Calculated properties

Cs₂LiScCl₆ [R3̄m, #166], self-localized hole
functional: r2SCAN+rVV10
polaron self-trapping energy: 0.81 eV
energy level above the valence band maximum: 2.53 eV
distortion energy E_dist: 1.72 eV

RbBS₃ [P2₁/c, #14], small electron polaron
functional: r²SCAN
polaron self-trapping energy: 1.38 eV
energy level below the conduction band minimum: 2.73 eV
distortion energy E_dist: 1.35 eV
barrier height for site-to-site hopping: 0.62 eV

LiInMo₃O₈ [P3m1, #156], self-localized hole
functional: r²SCAN
polaron self-trapping energy: 0.43 eV
energy level above the valence band maximum: 1.06 eV
distortion energy E_dist: 0.63 eV
barrier height for site-to-site hopping: 0.18 eV

Ga₂Te₃ [Cc, #9], self-localized hole
functional: r2SCAN+rVV10
remark: no self-trapped carrier was found
polaron self-trapping energy: 0.00 eV

BaYAgSe₃ [Cmcm, #63], small electron polaron
functional: r2SCAN+rVV10
remark: no self-trapped carrier was found
polaron self-trapping energy: 0.00 eV

SrCa2Te3 [Immm], self-trapped hole
functional: r2SCAN+rVV10
remark: no self-trapped carrier was found
polaron self-trapping energy: 0.00 eV

rocksalt BaTe [Fm3̄m, #225], self-localized hole
functional: r2SCAN+rVV10
remark: no self-trapped carrier was found
polaron self-trapping energy: 0.00 eV

huntite-type NdGa₃(BO₃)₄, self-localized hole
functional: r²SCAN
polaron self-trapping energy: 0.93 eV
energy level above the valence band maximum: 2.41 eV
distortion energy E_dist: 1.48 eV
barrier height for site-to-site hopping: 0.39 eV